{"formula": "Mg5Sb", "sg": "Cmmm, orthorhombic", "case": "(100) slab, 6.6 Å film", "xc": "MACE-MPA-0 (machine-learned potential)", "surface formation energy [J/m²]": 0.55}
{"formula": "fcc platinum", "case": "(110) slab, 9.7 Å film", "experiment": "Pt (Fm-3m): mean surface energy 2.28 J/m² (at the melting point)", "xc": "EAM (force field)", "surface formation energy [J/m²]": 1.83}
{"formula": "CuYbSb2", "sg": "P4/nmm, tetragonal", "case": "(100) slab, 12.9 Å film", "xc": "DFT-PBEsol", "surface formation energy [J/m²]": 0.90}
{"formula": "GaInZn2Sr", "sg": "I4mm, tetragonal", "case": "(100) slab, 4.4 Å film", "xc": "BEEF-vdW", "remark": "doubtful: it includes the strain energy of another functional's geometry", "surface formation energy [J/m²]": 0.72}
{"formula": "MnTa", "sg": "Pm-3m, cubic", "case": "(110) slab, 10.7 Å film", "xc": "optB88-vdW", "remark": "doubtful: it includes the strain energy of another functional's geometry", "surface formation energy [J/m²]": 3.19}
{"formula": "ordered Cd0.2Hg0.2Zn0.6Se", "sg": "Imm2, orthorhombic", "case": "(100) slab, 6.2 Å film", "xc": "DFT (LDA)", "remark": "doubtful: it includes the strain energy of another functional's geometry", "surface formation energy [J/m²]": 0.48}
{"formula": "IrSbP", "sg": "P21/c, monoclinic", "case": "(010) slab, 6.2 Å film", "xc": "TPSS", "remark": "doubtful: it includes the strain energy of another functional's geometry", "surface formation energy [J/m²]": 1.22}
{"formula": "LaAsP", "sg": "P21/c, monoclinic", "case": "(110) slab, 10.1 Å film", "xc": "DFT-r2SCAN", "surface formation energy [J/m²]": 1.06}
{"formula": "GaPd2Ca2", "sg": "C2/c, monoclinic", "case": "(010) slab, 5.6 Å film", "xc": "MACE-MPA-0 (machine-learned potential)", "surface formation energy [J/m²]": 0.84}
{"formula": "Pt3Ba2", "sg": "Cmce, orthorhombic", "case": "(110) slab, 9.7 Å film", "xc": "DFT-HSE06", "remark": "doubtful: it includes the strain energy of another functional's geometry", "surface formation energy [J/m²]": 0.88}
{"formula": "In3Co2", "sg": "P-3m1, trigonal", "case": "(10-10) slab, 11.3 Å film", "xc": "DFT-r2SCAN", "surface formation energy [J/m²]": 1.15}
{"formula": "Sn4CuAuNi2", "sg": "P-3m1, trigonal", "case": "(10-10) slab, 3.5 Å film", "xc": "DFT-PBEsol", "surface formation energy [J/m²]": 0.99}
{"formula": "BiMgBaF", "sg": "P4/nmm, tetragonal", "case": "(100) slab, 13.9 Å film", "xc": "PET-MAD-S 1.6 (machine-learned potential)", "surface formation energy [J/m²]": 0.65}
{"formula": "La2Sb", "sg": "P4/nmm, tetragonal", "case": "(100) slab, 9.2 Å film", "xc": "DFT-r2SCAN", "surface formation energy [J/m²]": 0.85}
{"formula": "AlIn2Sb3", "sg": "Pmmn, orthorhombic", "case": "(001) slab, 10.5 Å film", "xc": "DFT-HSE06", "remark": "doubtful: it includes the strain energy of another functional's geometry", "surface formation energy [J/m²]": 0.30}
{"formula": "Zn2AgAu2Ca", "sg": "P-3m1, trigonal", "case": "(11-20) slab, 8.9 Å film", "xc": "PET-OMAD-S (machine-learned potential)", "surface formation energy [J/m²]": 0.99}
{"formula": "Zr3Mn2Au", "sg": "P4/mmm", "case": "(110) surface, 6.7 Å film", "xc": "DFT-PBEsol", "surface formation energy [J/m²]": 1.90}
{"formula": "Ag5ScY4", "sg": "P4/mmm, tetragonal", "case": "(110) slab, 5.0 Å film", "xc": "HSE03", "remark": "doubtful: it includes the strain energy of another functional's geometry", "surface formation energy [J/m²]": 1.04}
{"formula": "ordered In0.8Al0.2P0.2As0.8", "sg": "I-4m2, tetragonal", "case": "(100) slab, 8.4 Å film", "xc": "DFT (LDA)", "remark": "doubtful: it includes the strain energy of another functional's geometry", "surface formation energy [J/m²]": 0.70}
{"formula": "ordered LaCuGe0.5Sn0.5", "sg": "P-6m2, hexagonal", "case": "(11-20) slab, 4.4 Å film", "xc": "DFT-PBEsol", "surface formation energy [J/m²]": 1.20}
{"formula": "PdSrP", "sg": "I41md, tetragonal", "case": "(100) slab, 8.4 Å film", "xc": "r2SCAN+SOC", "remark": "doubtful: it includes the strain energy of another functional's geometry", "surface formation energy [J/m²]": 1.08}
{"formula": "HfTiB4", "sg": "I-4m2", "case": "(100) surface, 4.8 Å film", "xc": "DFT-r2SCAN", "surface formation energy [J/m²]": 3.86}
{"formula": "dibarium trisilicate", "sg": "P21/c, monoclinic", "case": "(001) slab, 13.9 Å film", "xc": "DFT-HSE06", "surface formation energy [J/m²]": 1.09}
{"formula": "WPtSrO6", "sg": "P312, trigonal", "case": "(11-20) slab, 10.5 Å film", "xc": "DFT-r2SCAN", "remark": "doubtful: a missing or small moment may come from starting with too little spin, or none", "surface formation energy [J/m²]": 1.11}
{"formula": "TaZrAlO6", "sg": "P42nm, tetragonal", "case": "(100) slab, 7.0 Å film", "xc": "r2SCAN+D3(BJ)-ATM", "surface formation energy [J/m²]": 1.54}
{"formula": "Mo5WTa6", "sg": "Immm, orthorhombic", "case": "(001) slab, 6.8 Å film", "xc": "EAM (force field)", "surface formation energy [J/m²]": 2.11}
{"formula": "InPt2Np2", "sg": "P4/mbm, tetragonal", "case": "(100) slab, 7.6 Å film", "xc": "DFT-r2SCAN", "remark": "doubtful: it includes the strain energy of another functional's geometry", "surface formation energy [J/m²]": 1.36}
{"formula": "SnZr3N", "sg": "Cmcm, orthorhombic", "case": "(100) slab, 6.9 Å film", "xc": "DFT-r2SCAN", "surface formation energy [J/m²]": 1.92}
{"formula": "WNbGe4", "sg": "C2/m, monoclinic", "case": "(110) slab, 12.4 Å film", "xc": "SCAN", "remark": "doubtful: it includes the strain energy of another functional's geometry", "surface formation energy [J/m²]": 1.86}
{"formula": "PdRh2Ti3", "sg": "P4/mmm, tetragonal", "case": "(101) slab, 11.2 Å film", "xc": "r2SCAN+rVV10", "surface formation energy [J/m²]": 2.39}
{"formula": "Y6BiSe5", "sg": "C2/m", "case": "(010) surface, 18.4 Å film", "xc": "BEEF-vdW", "remark": "doubtful: it includes the strain energy of another functional's geometry", "surface formation energy [J/m²]": 0.86}
{"formula": "CuZrSi2", "sg": "P4/nmm, tetragonal", "case": "(100) slab, 7.4 Å film", "xc": "DFT-r2SCAN", "remark": "doubtful: it includes the strain energy of another functional's geometry", "surface formation energy [J/m²]": 2.00}